Calculations on cubic Tl3VSe4 in I-43m, No. 217 with r2SCAN+rVV10 yield a bulk elastic modulus of 28 GPa.
Calculations on a (10-1)-oriented monoclinic Th4As3S surface in P2/c, No. 13 with r²SCAN yield an E_surf of 0.9 J/m².